With r²SCAN ΔSCF on r²SCAN+rVV10 geometries, we obtain for a Hf atom (in C3H9HfO3; bonded to 3 O, and to 2 O of the surface) of the adsorbed product of the step O-H* + Hf(OMe)4 → O-Hf(OMe)3* + MeOH on hydroxylated (-111) surface of monoclinic HfO2 with 2.3 terminal and 2.3 bridging OH groups per nm² (adsorbate coverage of 0.76 per nm²) (remark: its lab check passed, but had no case like this; the product may have lower forms; less sure for a transition metal in a compound) a core-level Hf 4f7/2 binding-energy shift (relative to the substrate's own line) of -0.01 eV, an initial-state part of the Hf 4f7/2 shift (relative to the substrate's own line) of -0.37 eV and a final-state (screening) part of the Hf 4f7/2 shift (relative to the substrate's own line) of 0.36 eV.
With r²SCAN+rVV10, we obtain for the etch step (*Si)SiCl3 + Cl(g) → *Si• + SiCl4(g) (Cl• breaking the last Si-Si back bond) on Si(111) whose top-layer Si atoms each carry one H (1.15 nm^2 surface supercell) (remark: this method missed its lab check on barriers; a barrierless path may exist; a lower path may exist; semilocal DFT tends to lower or remove radicals' barriers; the saddle covers only part of the step; the saddle may be that of another motion; without the halogen atom's spin-orbit coupling) a transition-state energy (relative to the separated reactants) of -0.32 eV.
Calculations on the reaction Ga* + 3 F* + Sn(acac)2(g) → Ga vacancy + GaF2(acac)(g) + SnF(acac)(g) at a top Ga atom (originally bonded to 5 F) on amorphous form of GaF3 (1.39 nm^2 surface supercell) with HSE06-D3(BJ)//r²SCAN+rVV10 (remark: r2SCAN+rVV10 missed its lab check on which materials etch; one site of one small amorphous model) yield an overall reaction energy per atom removed of 1.48 eV.
Calculations on gaseous GaH2Br (name: bromodihydridogallium) with ωB97X-D3(BJ) yield a harmonic wavenumber (mode 1 of 6 in ascending order) of 315 cm-1, a harmonic wavenumber (mode 2 of 6 in ascending order) of 495 cm-1, a harmonic wavenumber (mode 3 of 6 in ascending order) of 618 cm-1, a harmonic wavenumber (mode 4 of 6 in ascending order) of 746 cm-1, a harmonic wavenumber (mode 5 of 6 in ascending order) of 2053 cm-1 and a harmonic wavenumber (mode 6 of 6 in ascending order) of 2055 cm-1.
Calculations on the reaction O-H* + AlMe2(OiPr) → O-AlMe2* + iPrOH (AlMe2(OiPr) = isopropoxodimethylaluminium) at a full inhibitor layer of bis(dimethylamino)dimethylsilane (bound by SiMe2(NMe2)2 + H* → SiC4H12N* + C2H7N; 2.1 per nm²) on amorphous SiO2 with 4.1 OH per nm² (1.45 nm² cell, gas at 10 Pa) with transition-state theory on HSE06-D3(BJ)//r²SCAN+rVV10 (remark: not checked against measurements; from a constrained structure, not a true saddle; one patch of a glass that a learned potential made; the slab has a lower form; the top may be a constrained point on the way into the layer; with estimated vibrations) yield a Arrhenius activation energy of the reaction from the adsorbed state (250 °C) of 0.67 eV, a log10 of the rate constant of the reaction from the adsorbed state in s⁻¹ (250 °C) of 6.6, a log10 of the reverse rate constant in s⁻¹ (250 °C) of 6.5 and a log10 of the reaction probability per collision (250 °C) of -1.8.
Calculations on an O atom (bonded to 1 In and 3 Zn at 1.93 to 2.13 Å) in amorphous 1:1:2 indium-gallium-zinc oxide (defect-free quenched configuration #1) with r2SCAN (remark: such values missed their lab check; a learned potential made the glass) yield a quadrupole coupling C_Q of ¹⁷O of -2.36 MHz and a field-gradient asymmetry η of 0.65.
With r²SCAN+rVV10, we obtain for a rutile cell of 8 TiO2 formula units with 2 Ti replaced with Bi and 1 O atom removed (most stable ordering identified (Cm), optimized at zero stress, undistorted rutile axes labeled so that a ≤ b) (remark: not checked against measurements; undoped rutile TiO2 comes out much too soft; includes local shifts around the defects) a mean polar displacement of Ti along a of 0.112 Å, a mean polar displacement of Ti along b of 0.112 Å and a mean polar displacement of Ti along c of 0.100 Å.
With rev-vdW-DF2, we obtain for the CCHC(O)CHCCHC/Ru(0001) adsorption system a net Bader charge on the adsorbate of -1.71 e, a work function change on adsorption (one adsorbate per 1.02 nm²) of -0.33 eV and a highest harmonic wavenumber of the adsorbate of 3053 cm-1.
Calculations on a vacancy of W in amorphous W50Si20N30 (mean over sites) with PBEsol on r²SCAN geometries (remark: not checked against measurements; a learned potential made the glass; sites were chosen for an easy hop of the host's atom) yield a formation energy (against bulk W) of 1.54 eV.
Calculations on gaseous Ir(OAc)2 (name: bis(acetato)iridium) with ωB97M-V without VV10//ωB97X-D3(BJ) yield a dipole moment of 0.01 D.
With HSE06-D3(BJ)//r²SCAN+rVV10, we obtain for the reaction HfCl3* → HfCl2* + Cl* (further dissociation; following HfCl4 → HfCl3* + Cl*; the grafted Hf is bonded to three O of the surface) on bare surface of amorphous InGaZnO4 (slab area 1.16 nm² per cell) (remark: not checked against measurements; one patch of a glass that a learned potential made; other bonds change too) an activation barrier of 0.27 eV and a reverse barrier of 0.01 eV.
With ωB97M-V//ωB97X-D3(BJ), we obtain for gaseous RuCl(CO)⁻ (anion of: carbonylchlororuthenium) a ground-state spin multiplicity of 3.
With DD-RSH-CAM, we obtain for a Rh_W center in tungstenite (WS2) in P63/mmc (remark: a charge may not be stable) a highest stable charge of 1 e.
With LAK on r²SCAN geometries, we obtain for an O atom (neighbours Ga at 1.88 Å (which has 4 O), Ga at 1.91 Å (3 O), Ga at 1.94 Å (5 O); 2.55 Å from the defect) at an O vacancy (charge +1; the missing O was bonded to 2 Ga and 1 Zn; nearest metals Ga at 1.5 Å, Zn at 2.3 Å, Ga at 2.4 Å, Ga at 3.0 Å and Ga at 3.1 Å) in amorphous Ga-Zn-O with Ga:Zn = 2:1 (remark: not checked against measurements; a learned potential made the glass; this form is never the stable one in HSE06) an isotropic ¹⁷O hyperfine coupling of -91.0 MHz, a principal ¹⁷O hyperfine value (smallest in size) of -79.0 MHz, a principal ¹⁷O hyperfine value (middle in size) of -79.0 MHz and a principal ¹⁷O hyperfine value (largest in size) of -116 MHz.
Calculations on a lone Mo ad-atom directly on RuAl(110), with no layer in between with rev-vdW-DF2 (remark: the same calculation in r2SCAN+rVV10 missed its lab check on barriers) yield a hopping diffusion barrier in the easiest direction of 1.431 eV.
Calculations on a Si atom (bonded to 4 O at 1.60 to 1.65 Å; 3.4 Å from the defect's centre; 2.3 Å into the amorphous SiO2 from the interface) at interstitial H (charge +1; 2.1 Å into the amorphous SiO2 from the interface) in a stack of amorphous HfO2 on amorphous SiO2 with r²SCAN ΔSCF on HSE06 geometries (remark: atoms' shifts narrowly missed their lab check; one small model of the interface; the frozen core made Si's shifts 12% too large in test molecules; not converged with the cell's size) yield a core-level Si 2p binding-energy shift (relative to the same atom without the defect) of 0.26 eV.
With r²SCAN+rVV10, we obtain for one H2O molecule in amorphous Si:H at 10 at.% H concentration (cell composition H12Si108) (at rest in the lowest-energy site of one cell, centered 2.66 Å from the nearest atom of the pristine glass, shortest H–H contact 1.77 Å) (remark: a learned potential made the glass; bonds of the glass change; for the intact gas, which may also react with the glass) a harmonic wavenumber of the guest with the glass held still (highest mode) of 3500 cm-1, a harmonic wavenumber of the guest with the glass held still (2nd highest mode) of 3370 cm-1, a harmonic wavenumber of the guest with the glass held still (3rd highest mode) of 1560 cm-1, a harmonic wavenumber of the guest with the glass held still (4th highest mode) of 770 cm-1, a harmonic wavenumber of the guest with the glass held still (5th highest mode) of 620 cm-1 and a harmonic wavenumber of the guest with the glass held still (6th highest mode) of 300 cm-1.
Calculations on wurtzite ZnO with Ge on 4.17% of the cation sites and compensating vacancies on 4.17% of the cation sites (stress-free, one quasi-random Zn44Ge2O48 cell) with r²SCAN+rVV10 (remark: the same calculation in HSE06 missed its lab check) yield a calculated band gap (counting any defect levels) of 1.1 eV.
Calculations on an O vacancy near the interface of Al2O3 on GaN(0001) (1.1 Å into the amorphous Al2O3 from interface 1, the Ga face, (0001), of GaN against Al2O3, at a site bonded to 2 Al + 1 Ga) with TASK (remark: one site in one model; includes a wider rearrangement of the stack; not converged with the cell's size; a lower structure may be missing; the same calculation in HSE06 missed its lab check) yield an effective correlation energy U (charge +1) of -0.38 eV.
With ωB97X-D3(BJ), we obtain for the reactant complex (RC) for the ligand-exchange reaction HfF4 + SiH3N(CH3)2 → Hf(N(CH3)2)F3 + SiH3F in the gas phase (multiplicity = 1) a Si-F distance (bond that the reaction forms) of 2.94 Å and a Si-F Mayer bond order (bond that the reaction forms) of 0.03.
Calculations on Ta5N6 in P63/mcm with r2SCAN yield an energy of formation of -1.3 eV per atom.
With harmonic transition-state theory on optB88-vdW//rev-vdW-DF2, we obtain for the reaction Mo(N(CH3)2)2* + H* → Mo(N(CH3)2)* + HN(CH3)2* on Si-terminated Mo3Si(110) (remark: the same calculation in rev-vdW-DF2 missed its lab check on barriers; the saddle is only one stage's, and another may be higher; DFT didn't follow the whole path) a log10 of the forward rate constant in s⁻¹ (200 °C, per site at unit coverages) of 3.9, a log10 of the forward rate constant in s⁻¹ (300 °C, per site at unit coverages) of 5.8, a log10 of the forward rate constant in s⁻¹ (400 °C, per site at unit coverages) of 7.2 and a log10 of the backward rate constant in s⁻¹ (300 °C, per site at unit coverages) of 7.2.
With a mean-field microkinetic model on r²SCAN+rVV10//rev-vdW-DF2 (worse than guessing on published processes), we obtain for thermal ALD of CuAl2 on Al-terminated θ-CuAl2(001) from Cu(hfac)(vtms), then Al(CH3)2Cl, then H2 (doses: 10 Pa for 2 s then 100 Pa for 10 s then 100 Pa for 10 s, with 5 s purges, hfac: hexafluoroacetylacetonate, vtms: vinyltrimethylsilane, SiC5H12) (remark: this model missed its lab check; the model has no sink for the precursor's carbon, so any that stays limits growth; saturation is unsure, as dense layers rebuild the surface; no growth of CuAl2, with solid Al2O3 favoured; that may be false, as this functional puts deposition too far uphill; the co-reactant alone keeps depositing its own metal; not yet steady) a net Al growth per cycle (300 °C) of 0.93 atoms/nm² and a net Cu growth per cycle (300 °C) of 0.051 atoms/nm².
Calculations on Re on Ta's site in B-Ta2O5 in C2/c (in the growth that favours it most, with chemical potentials relative to the elements of -0.71 eV for Re and -5.53 eV for Ta) with r²SCAN with HSE06 band edges (remark: not checked against measurements) yield a formation energy with Fermi level at valence band top (charge +2) of -4.53 eV, a formation energy with Fermi level at valence band top (charge +1) of -2.09 eV, a formation energy with Fermi level at valence band top (charge 0) of 0.70 eV, a formation energy with Fermi level at valence band top (charge -1) of 3.74 eV, a formation energy with Fermi level at valence band top (charge -2) of 7.95 eV and a formation energy with Fermi level at valence band top (charge -3) of 12.34 eV.